Computed values

We ran HSE06 ΔSCF on r2SCAN+rVV10 geometries on a surface O atom (bonded to H and Hf, and to Mg of the adsorbate; level with the adsorbate-free surface's top heavy atom) beside the adsorbed product of the step O-H* + MgCp2 → O-Mg(C5H5)* + CpH on hydroxylated (-111) surface of monoclinic HfO₂ (2.3 terminal OH/nm², 2.3 bridging OH/nm², 2.3 H₂O/nm²) (surface coverage 0.76 nm⁻²) (remark: its lab check passed, but had no case like this; the product may have lower forms) and found that its core-level O 1s binding energy (from the vacuum level of the adsorbate-free surface, calibrated to one measured line) is 535.83 eV and its core-level O 1s binding-energy shift (relative to the substrate's own line) is 1.11 eV.

We ran r2SCAN ΔSCF on r2SCAN+rVV10 geometries on a surface O atom (bonded to H and Si, and to W of the adsorbate; 0.1 Å above the adsorbate-free surface's top heavy atom) beside the adsorbed product of the step W(CO)6 → W(CO)5* + CO on α-cristobalite SiO₂(101) surface with 4.9 single silanol groups per nm² (surface coverage 0.61 nm⁻²) (remark: its lab check passed, but had no case like this; the product may have lower forms) and found that its core-level O 1s binding energy (from the vacuum level of the adsorbate-free surface, calibrated to one measured line) is 539.30 eV, its core-level O 1s binding-energy shift (relative to the substrate's own line) is 1.32 eV, its initial-state part of the O 1s shift (relative to the substrate's own line) is 1.20 eV and its final-state (screening) part of the O 1s shift (relative to the substrate's own line) is 0.12 eV.